Computed values

With rMGGAC, we obtain for a 2D form of H1 Hg1 I1 (space group P1) (layer count 2) a valence band maximum below the vacuum level of 6.38 eV.